Relaxed structures from a DFT study of adsorbed atomic Br on the (111) surface of Cu (Fm-3m); unreconstructed, with the B step (close-packed, with a triangular microfacet), on the vicinal (332) surface with terraces 11.7 Å wide, one Br per 7.6 Å of step

They can include metastable forms, forms that only their symmetry keeps from distorting, and reference structures, such as a clean host or a free molecule. Many lattices were held, and may come from another functional.

A slab (1 Br and 81 Cu atoms), relaxed in PBEsol with the first 39 atoms held:
82
Lattice="7.5721 0 0 0 11.8387 0 0 0 23.9" pbc="T T F"
Cu 1.262 7.534 5.503
Cu 3.786 7.534 5.503
Cu 6.31 7.534 5.503
Cu 0 9.686 5.884
Cu 2.524 9.686 5.884
Cu 5.048 9.686 5.884
Cu 1.262 0 6.264
Cu 3.786 0 6.264
Cu 6.31 0 6.264
Cu 0 2.152 6.645
Cu 2.524 2.152 6.645
Cu 5.048 2.152 6.645
Cu 1.262 4.305 7.025
Cu 3.786 4.305 7.025
Cu 6.31 4.305 7.025
Cu 0 6.457 7.406
Cu 2.524 6.457 7.406
Cu 5.048 6.457 7.406
Cu 1.262 8.61 7.786
Cu 3.786 8.61 7.786
Cu 6.31 8.61 7.786
Cu 0 10.762 8.167
Cu 2.524 10.762 8.167
Cu 5.048 10.762 8.167
Cu 1.262 1.076 8.547
Cu 3.786 1.076 8.547
Cu 6.31 1.076 8.547
Cu 0 3.229 8.928
Cu 2.524 3.229 8.928
Cu 5.048 3.229 8.928
Cu 1.262 5.381 9.308
Cu 3.786 5.381 9.308
Cu 6.31 5.381 9.308
Cu 0 7.534 9.689
Cu 2.524 7.534 9.689
Cu 5.048 7.534 9.689
Cu 1.262 9.686 10.069
Cu 3.786 9.686 10.069
Cu 6.31 9.686 10.069
Cu 0.004 -0.001 10.435
Cu 2.52 -0.001 10.435
Cu 5.048 11.831 10.439
Cu 1.262 2.155 10.806
Cu 3.783 2.152 10.808
Cu 6.313 2.152 10.808
Cu 0 4.312 11.184
Cu 2.524 4.312 11.184
Cu 5.048 4.314 11.181
Cu 3.786 6.449 11.577
Cu 6.31 6.449 11.577
Cu 1.262 6.453 11.578
Cu 0.002 8.604 11.972
Cu 2.522 8.604 11.972
Cu 5.048 8.593 11.953
Cu 1.262 10.753 12.345
Cu 3.775 10.752 12.33
Cu 6.321 10.752 12.33
Cu 0.01 1.067 12.701
Cu 2.514 1.067 12.701
Cu 5.048 1.078 12.682
Cu 1.262 3.249 13.048
Cu 3.788 3.247 13.046
Cu 6.308 3.247 13.046
Cu 2.526 5.432 13.499
Cu 5.048 5.433 13.498
Cu 7.57 5.432 13.499
Cu 1.262 7.531 13.85
Cu 3.796 7.542 13.861
Cu 6.3 7.542 13.861
Cu 2.563 9.671 14.249
Cu 5.048 9.693 14.199
Cu 7.533 9.671 14.249
Cu 1.262 0.04 14.631
Cu 3.808 0.018 14.561
Cu 6.288 0.018 14.561
Cu 5.048 2.143 14.942
Cu 2.531 2.153 14.937
Cu 7.565 2.153 14.937
Cu 1.262 4.253 15.248
Cu 3.788 4.252 15.248
Cu 6.309 4.252 15.248
Br 1.262 10.07 16.311

A slab (1 Br and 81 Cu atoms), relaxed in PBEsol with the first 39 atoms held:
82
Lattice="7.5721 0 0 0 11.8387 0 0 0 23.9" pbc="T T F"
Cu 1.262 7.534 5.503
Cu 3.786 7.534 5.503
Cu 6.31 7.534 5.503
Cu 0 9.686 5.884
Cu 2.524 9.686 5.884
Cu 5.048 9.686 5.884
Cu 1.262 0 6.264
Cu 3.786 0 6.264
Cu 6.31 0 6.264
Cu 0 2.152 6.645
Cu 2.524 2.152 6.645
Cu 5.048 2.152 6.645
Cu 1.262 4.305 7.025
Cu 3.786 4.305 7.025
Cu 6.31 4.305 7.025
Cu 0 6.457 7.406
Cu 2.524 6.457 7.406
Cu 5.048 6.457 7.406
Cu 1.262 8.61 7.786
Cu 3.786 8.61 7.786
Cu 6.31 8.61 7.786
Cu 0 10.762 8.167
Cu 2.524 10.762 8.167
Cu 5.048 10.762 8.167
Cu 1.262 1.076 8.547
Cu 3.786 1.076 8.547
Cu 6.31 1.076 8.547
Cu 0 3.229 8.928
Cu 2.524 3.229 8.928
Cu 5.048 3.229 8.928
Cu 1.262 5.381 9.308
Cu 3.786 5.381 9.308
Cu 6.31 5.381 9.308
Cu 0 7.534 9.689
Cu 2.524 7.534 9.689
Cu 5.048 7.534 9.689
Cu 1.262 9.686 10.069
Cu 3.786 9.686 10.069
Cu 6.31 9.686 10.069
Cu 0 11.837 10.436
Cu 2.522 11.836 10.436
Cu 5.05 11.836 10.436
Cu 3.786 2.14 10.822
Cu 1.259 2.15 10.804
Cu 6.313 2.15 10.804
Cu 0 4.306 11.183
Cu 2.524 4.308 11.18
Cu 5.048 4.308 11.18
Cu 1.261 6.447 11.571
Cu 3.786 6.449 11.574
Cu 6.311 6.447 11.571
Cu 0 8.605 11.981
Cu 2.52 8.593 11.956
Cu 5.052 8.593 11.956
Cu 1.258 10.757 12.34
Cu 3.786 10.76 12.32
Cu 6.314 10.757 12.34
Cu 0 1.065 12.706
Cu 2.504 1.066 12.712
Cu 5.068 1.066 12.712
Cu 1.264 3.244 13.049
Cu 3.786 3.245 13.045
Cu 6.308 3.244 13.049
Cu 0 5.433 13.49
Cu 2.525 5.433 13.488
Cu 5.047 5.433 13.488
Cu 1.272 7.536 13.859
Cu 3.786 7.543 13.871
Cu 6.3 7.536 13.859
Cu 0 9.634 14.243
Cu 2.545 9.684 14.194
Cu 5.027 9.684 14.194
Cu 1.302 0.021 14.635
Cu 3.786 0.006 14.568
Cu 6.271 0.021 14.635
Cu 0 2.173 14.928
Cu 2.53 2.159 14.943
Cu 5.042 2.159 14.943
Cu 1.266 4.27 15.245
Cu 3.786 4.267 15.243
Cu 6.306 4.27 15.245
Br 0 10.759 16.428

A slab (1 Br and 81 Cu atoms), relaxed in PBEsol with the first 39 atoms held:
82
Lattice="7.5721 0 0 0 11.8387 0 0 0 23.9" pbc="T T F"
Cu 1.262 7.534 5.503
Cu 3.786 7.534 5.503
Cu 6.31 7.534 5.503
Cu 0 9.686 5.884
Cu 2.524 9.686 5.884
Cu 5.048 9.686 5.884
Cu 1.262 0 6.264
Cu 3.786 0 6.264
Cu 6.31 0 6.264
Cu 0 2.152 6.645
Cu 2.524 2.152 6.645
Cu 5.048 2.152 6.645
Cu 1.262 4.305 7.025
Cu 3.786 4.305 7.025
Cu 6.31 4.305 7.025
Cu 0 6.457 7.406
Cu 2.524 6.457 7.406
Cu 5.048 6.457 7.406
Cu 1.262 8.61 7.786
Cu 3.786 8.61 7.786
Cu 6.31 8.61 7.786
Cu 0 10.762 8.167
Cu 2.524 10.762 8.167
Cu 5.048 10.762 8.167
Cu 1.262 1.076 8.547
Cu 3.786 1.076 8.547
Cu 6.31 1.076 8.547
Cu 0 3.229 8.928
Cu 2.524 3.229 8.928
Cu 5.048 3.229 8.928
Cu 1.262 5.381 9.308
Cu 3.786 5.381 9.308
Cu 6.31 5.381 9.308
Cu 0 7.534 9.689
Cu 2.524 7.534 9.689
Cu 5.048 7.534 9.689
Cu 1.262 9.686 10.069
Cu 3.786 9.686 10.069
Cu 6.31 9.686 10.069
Cu 0.002 0.004 10.445
Cu 2.522 0.004 10.445
Cu 5.048 11.837 10.435
Cu 1.262 2.155 10.819
Cu 3.785 2.153 10.809
Cu 6.311 2.153 10.809
Cu 0.002 4.309 11.185
Cu 2.522 4.309 11.185
Cu 5.048 4.302 11.191
Cu 1.262 6.449 11.575
Cu 3.783 6.444 11.579
Cu 6.313 6.444 11.579
Cu 0.001 8.587 11.96
Cu 2.523 8.587 11.96
Cu 5.048 8.587 11.959
Cu 3.785 10.749 12.322
Cu 6.311 10.749 12.322
Cu 1.262 10.752 12.322
Cu 0.003 1.086 12.725
Cu 2.521 1.086 12.725
Cu 5.048 1.067 12.687
Cu 1.262 3.249 13.084
Cu 3.773 3.234 13.062
Cu 6.323 3.234 13.062
Cu 0.008 5.431 13.504
Cu 2.516 5.431 13.504
Cu 5.048 5.439 13.49
Cu 1.262 7.55 13.88
Cu 3.785 7.551 13.872
Cu 6.311 7.551 13.872
Cu -0.001 9.684 14.218
Cu 2.525 9.684 14.218
Cu 5.048 9.686 14.214
Cu 1.262 11.801 14.569
Cu 3.792 11.812 14.575
Cu 6.304 11.812 14.575
Cu 5.048 2.111 14.928
Cu 2.549 2.1 15.002
Cu 7.547 2.1 15.002
Cu 3.811 4.255 15.233
Cu 6.285 4.255 15.233
Cu 1.262 4.317 15.291
Br 1.262 2.7 17.091

A slab (1 Br and 81 Cu atoms), relaxed in PBEsol with the first 39 atoms held:
82
Lattice="7.5721 0 0 0 11.8387 0 0 0 23.9" pbc="T T F"
Cu 1.262 7.534 5.503
Cu 3.786 7.534 5.503
Cu 6.31 7.534 5.503
Cu 0 9.686 5.884
Cu 2.524 9.686 5.884
Cu 5.048 9.686 5.884
Cu 1.262 0 6.264
Cu 3.786 0 6.264
Cu 6.31 0 6.264
Cu 0 2.152 6.645
Cu 2.524 2.152 6.645
Cu 5.048 2.152 6.645
Cu 1.262 4.305 7.025
Cu 3.786 4.305 7.025
Cu 6.31 4.305 7.025
Cu 0 6.457 7.406
Cu 2.524 6.457 7.406
Cu 5.048 6.457 7.406
Cu 1.262 8.61 7.786
Cu 3.786 8.61 7.786
Cu 6.31 8.61 7.786
Cu 0 10.762 8.167
Cu 2.524 10.762 8.167
Cu 5.048 10.762 8.167
Cu 1.262 1.076 8.547
Cu 3.786 1.076 8.547
Cu 6.31 1.076 8.547
Cu 0 3.229 8.928
Cu 2.524 3.229 8.928
Cu 5.048 3.229 8.928
Cu 1.262 5.381 9.308
Cu 3.786 5.381 9.308
Cu 6.31 5.381 9.308
Cu 0 7.534 9.689
Cu 2.524 7.534 9.689
Cu 5.048 7.534 9.689
Cu 1.262 9.686 10.069
Cu 3.786 9.686 10.069
Cu 6.31 9.686 10.069
Cu 0 11.837 10.432
Cu 2.524 11.837 10.432
Cu 5.048 11.837 10.433
Cu 1.262 2.157 10.814
Cu 3.785 2.155 10.809
Cu 6.311 2.155 10.809
Cu 0.003 4.308 11.181
Cu 2.521 4.308 11.181
Cu 5.048 4.309 11.18
Cu 1.262 6.46 11.592
Cu 3.785 6.458 11.574
Cu 6.311 6.458 11.574
Cu 0.013 8.587 11.981
Cu 2.511 8.587 11.981
Cu 5.048 8.604 11.953
Cu 1.262 10.757 12.325
Cu 3.786 10.758 12.321
Cu 6.31 10.758 12.321
Cu 0.001 1.073 12.69
Cu 2.523 1.073 12.69
Cu 5.048 1.076 12.694
Cu 3.785 3.239 13.057
Cu 6.312 3.239 13.057
Cu 1.262 3.256 13.082
Cu 2.547 5.419 13.451
Cu 5.048 5.441 13.487
Cu 7.55 5.419 13.451
Cu 3.801 7.571 13.858
Cu 6.295 7.571 13.858
Cu 1.262 7.554 13.965
Cu 2.528 9.721 14.213
Cu 5.048 9.717 14.211
Cu 7.568 9.721 14.213
Cu 1.262 0.008 14.584
Cu 3.784 0.011 14.583
Cu 6.312 0.011 14.583
Cu 0.008 2.145 14.943
Cu 2.516 2.145 14.943
Cu 5.048 2.126 14.954
Cu 3.801 4.245 15.239
Cu 6.295 4.245 15.239
Cu 1.262 4.287 15.305
Br 1.262 6.486 16.212

A slab (1 Br and 81 Cu atoms), relaxed in PBEsol with the first 39 atoms held:
82
Lattice="7.5721 0 0 0 11.8387 0 0 0 23.9" pbc="T T F"
Cu 1.262 7.534 5.503
Cu 3.786 7.534 5.503
Cu 6.31 7.534 5.503
Cu 0 9.686 5.884
Cu 2.524 9.686 5.884
Cu 5.048 9.686 5.884
Cu 1.262 0 6.264
Cu 3.786 0 6.264
Cu 6.31 0 6.264
Cu 0 2.152 6.645
Cu 2.524 2.152 6.645
Cu 5.048 2.152 6.645
Cu 1.262 4.305 7.025
Cu 3.786 4.305 7.025
Cu 6.31 4.305 7.025
Cu 0 6.457 7.406
Cu 2.524 6.457 7.406
Cu 5.048 6.457 7.406
Cu 1.262 8.61 7.786
Cu 3.786 8.61 7.786
Cu 6.31 8.61 7.786
Cu 0 10.762 8.167
Cu 2.524 10.762 8.167
Cu 5.048 10.762 8.167
Cu 1.262 1.076 8.547
Cu 3.786 1.076 8.547
Cu 6.31 1.076 8.547
Cu 0 3.229 8.928
Cu 2.524 3.229 8.928
Cu 5.048 3.229 8.928
Cu 1.262 5.381 9.308
Cu 3.786 5.381 9.308
Cu 6.31 5.381 9.308
Cu 0 7.534 9.689
Cu 2.524 7.534 9.689
Cu 5.048 7.534 9.689
Cu 1.262 9.686 10.069
Cu 3.786 9.686 10.069
Cu 6.31 9.686 10.069
Cu 2.522 11.837 10.436
Cu 5.05 11.837 10.436
Cu 0 0.007 10.451
Cu 1.26 2.157 10.815
Cu 3.786 2.152 10.808
Cu 6.312 2.157 10.815
Cu 0 4.308 11.185
Cu 2.523 4.308 11.183
Cu 5.049 4.308 11.183
Cu 1.262 6.447 11.578
Cu 3.786 6.439 11.589
Cu 6.31 6.447 11.578
Cu 0 8.589 11.96
Cu 2.523 8.587 11.959
Cu 5.049 8.587 11.959
Cu 1.261 10.749 12.323
Cu 3.786 10.747 12.323
Cu 6.311 10.749 12.323
Cu 0 1.097 12.736
Cu 2.52 1.071 12.691
Cu 5.052 1.071 12.691
Cu 3.786 3.241 13.047
Cu 1.258 3.258 13.082
Cu 6.314 3.258 13.082
Cu 0 5.428 13.501
Cu 2.512 5.429 13.513
Cu 5.06 5.429 13.513
Cu 1.261 7.551 13.874
Cu 3.786 7.551 13.87
Cu 6.311 7.551 13.874
Cu 0 9.686 14.22
Cu 2.523 9.685 14.217
Cu 5.05 9.685 14.217
Cu 1.266 11.814 14.58
Cu 3.786 11.812 14.578
Cu 6.306 11.814 14.58
Cu 2.537 2.107 14.923
Cu 5.035 2.107 14.923
Cu 0 2.093 15.003
Cu 3.786 4.227 15.23
Cu 1.309 4.284 15.309
Cu 6.263 4.284 15.309
Br 0 3.554 17.188

A slab (1 Br and 81 Cu atoms), relaxed in PBEsol with the first 39 atoms held:
82
Lattice="7.5721 0 0 0 11.8387 0 0 0 23.9" pbc="T T F"
Cu 1.262 7.534 5.503
Cu 3.786 7.534 5.503
Cu 6.31 7.534 5.503
Cu 0 9.686 5.884
Cu 2.524 9.686 5.884
Cu 5.048 9.686 5.884
Cu 1.262 0 6.264
Cu 3.786 0 6.264
Cu 6.31 0 6.264
Cu 0 2.152 6.645
Cu 2.524 2.152 6.645
Cu 5.048 2.152 6.645
Cu 1.262 4.305 7.025
Cu 3.786 4.305 7.025
Cu 6.31 4.305 7.025
Cu 0 6.457 7.406
Cu 2.524 6.457 7.406
Cu 5.048 6.457 7.406
Cu 1.262 8.61 7.786
Cu 3.786 8.61 7.786
Cu 6.31 8.61 7.786
Cu 0 10.762 8.167
Cu 2.524 10.762 8.167
Cu 5.048 10.762 8.167
Cu 1.262 1.076 8.547
Cu 3.786 1.076 8.547
Cu 6.31 1.076 8.547
Cu 0 3.229 8.928
Cu 2.524 3.229 8.928
Cu 5.048 3.229 8.928
Cu 1.262 5.381 9.308
Cu 3.786 5.381 9.308
Cu 6.31 5.381 9.308
Cu 0 7.534 9.689
Cu 2.524 7.534 9.689
Cu 5.048 7.534 9.689
Cu 1.262 9.686 10.069
Cu 3.786 9.686 10.069
Cu 6.31 9.686 10.069
Cu 0.003 11.837 10.432
Cu 2.521 11.837 10.432
Cu 5.048 11.829 10.442
Cu 1.262 2.152 10.809
Cu 3.784 2.151 10.807
Cu 6.313 2.151 10.807
Cu 0.001 4.314 11.183
Cu 2.523 4.314 11.183
Cu 5.048 4.314 11.183
Cu 1.262 6.461 11.596
Cu 3.786 6.45 11.576
Cu 6.311 6.45 11.576
Cu 0.004 8.599 11.972
Cu 2.52 8.599 11.972
Cu 5.048 8.597 11.955
Cu 1.262 10.748 12.338
Cu 3.773 10.75 12.333
Cu 6.323 10.75 12.333
Cu 0.006 1.066 12.699
Cu 2.518 1.066 12.699
Cu 5.048 1.08 12.68
Cu 1.262 3.247 13.048
Cu 3.784 3.244 13.047
Cu 6.312 3.244 13.047
Cu 2.526 5.435 13.5
Cu 5.048 5.425 13.497
Cu 7.57 5.435 13.5
Cu 1.262 7.54 13.897
Cu 3.802 7.543 13.856
Cu 6.294 7.543 13.856
Cu 2.582 9.7 14.246
Cu 5.048 9.701 14.201
Cu 7.514 9.7 14.246
Cu 1.262 0.015 14.602
Cu 3.802 0.024 14.571
Cu 6.294 0.024 14.571
Cu -0.001 2.136 14.945
Cu 2.525 2.136 14.945
Cu 5.048 2.145 14.94
Cu 1.262 4.247 15.245
Cu 3.784 4.247 15.246
Cu 6.312 4.247 15.246
Br 1.262 9.358 16.239

A slab (1 Br and 81 Cu atoms), relaxed in PBEsol with the first 39 atoms held:
82
Lattice="7.5721 0 0 0 11.8387 0 0 0 23.9" pbc="T T F"
Cu 1.262 7.534 5.503
Cu 3.786 7.534 5.503
Cu 6.31 7.534 5.503
Cu 0 9.686 5.884
Cu 2.524 9.686 5.884
Cu 5.048 9.686 5.884
Cu 1.262 0 6.264
Cu 3.786 0 6.264
Cu 6.31 0 6.264
Cu 0 2.152 6.645
Cu 2.524 2.152 6.645
Cu 5.048 2.152 6.645
Cu 1.262 4.305 7.025
Cu 3.786 4.305 7.025
Cu 6.31 4.305 7.025
Cu 0 6.457 7.406
Cu 2.524 6.457 7.406
Cu 5.048 6.457 7.406
Cu 1.262 8.61 7.786
Cu 3.786 8.61 7.786
Cu 6.31 8.61 7.786
Cu 0 10.762 8.167
Cu 2.524 10.762 8.167
Cu 5.048 10.762 8.167
Cu 1.262 1.076 8.547
Cu 3.786 1.076 8.547
Cu 6.31 1.076 8.547
Cu 0 3.229 8.928
Cu 2.524 3.229 8.928
Cu 5.048 3.229 8.928
Cu 1.262 5.381 9.308
Cu 3.786 5.381 9.308
Cu 6.31 5.381 9.308
Cu 0 7.534 9.689
Cu 2.524 7.534 9.689
Cu 5.048 7.534 9.689
Cu 1.262 9.686 10.069
Cu 3.786 9.686 10.069
Cu 6.31 9.686 10.069
Cu 0 11.837 10.432
Cu 2.524 11.833 10.437
Cu 5.048 11.833 10.437
Cu 3.786 2.15 10.81
Cu 1.261 2.151 10.808
Cu 6.311 2.151 10.808
Cu 0 4.312 11.183
Cu 2.524 4.315 11.184
Cu 5.048 4.315 11.184
Cu 1.261 6.455 11.587
Cu 3.786 6.452 11.577
Cu 6.311 6.455 11.587
Cu 0 8.597 11.967
Cu 2.518 8.595 11.968
Cu 5.054 8.595 11.968
Cu 3.786 10.75 12.335
Cu 1.261 10.752 12.329
Cu 6.311 10.752 12.329
Cu 0 1.065 12.701
Cu 2.521 1.071 12.695
Cu 5.051 1.071 12.695
Cu 1.263 3.246 13.049
Cu 3.786 3.243 13.049
Cu 6.309 3.246 13.049
Cu 0 5.433 13.497
Cu 2.526 5.434 13.499
Cu 5.046 5.434 13.499
Cu 1.273 7.543 13.884
Cu 6.299 7.543 13.884
Cu 3.786 7.554 13.872
Cu 0 9.704 14.208
Cu 2.54 9.698 14.227
Cu 5.032 9.698 14.227
Cu 1.271 0.017 14.593
Cu 3.786 0.006 14.58
Cu 6.301 0.017 14.593
Cu 0 2.14 14.943
Cu 2.525 2.137 14.944
Cu 5.047 2.137 14.944
Cu 1.263 4.249 15.245
Cu 3.786 4.246 15.246
Cu 6.309 4.249 15.245
Br 0 9.306 16.469

A slab (1 Br and 81 Cu atoms), relaxed in PBEsol with the first 39 atoms held:
82
Lattice="7.5721 0 0 0 11.8387 0 0 0 23.9" pbc="T T F"
Cu 1.262 7.534 5.503
Cu 3.786 7.534 5.503
Cu 6.31 7.534 5.503
Cu 0 9.686 5.884
Cu 2.524 9.686 5.884
Cu 5.048 9.686 5.884
Cu 1.262 0 6.264
Cu 3.786 0 6.264
Cu 6.31 0 6.264
Cu 0 2.152 6.645
Cu 2.524 2.152 6.645
Cu 5.048 2.152 6.645
Cu 1.262 4.305 7.025
Cu 3.786 4.305 7.025
Cu 6.31 4.305 7.025
Cu 0 6.457 7.406
Cu 2.524 6.457 7.406
Cu 5.048 6.457 7.406
Cu 1.262 8.61 7.786
Cu 3.786 8.61 7.786
Cu 6.31 8.61 7.786
Cu 0 10.762 8.167
Cu 2.524 10.762 8.167
Cu 5.048 10.762 8.167
Cu 1.262 1.076 8.547
Cu 3.786 1.076 8.547
Cu 6.31 1.076 8.547
Cu 0 3.229 8.928
Cu 2.524 3.229 8.928
Cu 5.048 3.229 8.928
Cu 1.262 5.381 9.308
Cu 3.786 5.381 9.308
Cu 6.31 5.381 9.308
Cu 0 7.534 9.689
Cu 2.524 7.534 9.689
Cu 5.048 7.534 9.689
Cu 1.262 9.686 10.069
Cu 3.786 9.686 10.069
Cu 6.31 9.686 10.069
Cu 0 0.005 10.44
Cu 2.523 0.001 10.434
Cu 5.049 0.001 10.434
Cu 1.262 2.163 10.816
Cu 3.786 2.159 10.812
Cu 6.31 2.163 10.816
Cu 0 4.308 11.191
Cu 2.524 4.312 11.184
Cu 5.048 4.312 11.184
Cu 1.262 6.449 11.579
Cu 3.786 6.446 11.584
Cu 6.31 6.449 11.579
Cu 0 8.596 11.957
Cu 2.524 8.594 11.958
Cu 5.049 8.594 11.958
Cu 1.262 10.755 12.323
Cu 3.786 10.754 12.322
Cu 6.31 10.755 12.323
Cu 0 1.091 12.699
Cu 2.523 1.077 12.689
Cu 5.05 1.077 12.689
Cu 3.786 3.248 13.053
Cu 1.265 3.272 13.091
Cu 6.307 3.272 13.091
Cu 0 5.436 13.498
Cu 2.517 5.434 13.511
Cu 5.055 5.434 13.511
Cu 1.261 7.561 13.866
Cu 3.786 7.556 13.87
Cu 6.311 7.561 13.866
Cu 0 9.697 14.216
Cu 2.523 9.696 14.215
Cu 5.049 9.696 14.215
Cu 1.263 11.83 14.576
Cu 3.786 11.828 14.575
Cu 6.309 11.83 14.576
Cu 0 2.112 14.932
Cu 2.527 2.117 14.93
Cu 5.045 2.117 14.93
Cu 3.786 4.226 15.235
Cu 1.289 4.267 15.336
Cu 6.283 4.267 15.336
Br 0 4.577 17.28
